Calculated properties

Within r2SCAN, Ni2CoAl3 [P4/mmm] (on the lattice of Pt2CoAl3) is found to have an elastic stiffness coefficient c33 of 98.69 GPa, an elastic stiffness coefficient c44 of 82.09 GPa, a Poisson's ratio (Voigt–Reuss–Hill average) of 0.235, a longitudinal sound velocity vl (polycrystalline) of 5.693 km s⁻¹, a polycrystalline transverse sound velocity of 3.350 km s⁻¹ and an elastic-constant Debye temperature TD of 466.3 K.
Within PBEsol, Mo3Rh [Pm-3n] is found to have an electronic DOS in a window of about ±0.2 eV centered on the Fermi energy of 1.263 states/eV per atom.
trigonal ordered Hg0.75Zn0.25S0.5Se0.5 [#156] was studied in vdW-DF, where its theoretical VBM–CBM gap equals 0.00 eV.
tetragonal FeRh4ZnSn2 [#123] was studied in PBEsol (remark: not the ground state), where its D_calc equals 10.85 g/cm³, its mean nearest-neighbour distance equals 2.681 Å, its a equals 4.172 Å, its length of lattice vector c equals 6.773 Å and its average nearest-neighbor distance at the 8-coordinate Sn site equals 2.687 Å.
trigonal Lu9Al3O2 [#164] was studied in WC, where its theoretical VBM–CBM gap equals 0.00 eV.
orthorhombic Ta3CoAu2Zn6 [#65] was studied in r2SCAN (remark: not the ground state), where its D_calc equals 12.67 g/cm³, its mean nearest-neighbour distance equals 2.679 Å, its a equals 4.032 Å, its length of lattice vector b equals 12.11 Å, its length of lattice vector c equals 7.451 Å and its average nearest-neighbor distance at the 12-coordinate Co site equals 2.709 Å.
Within SOGGA, triclinic PdAgSn6 [#2] is found to have an electronic DOS in a window of about ±0.2 eV centered on the Fermi energy of 0.425 states/eV per atom.
Within rev-vdW-DF2, trigonal Zr2SnS6 [#164] is found to have a ΔHf of -1.31 eV/atom.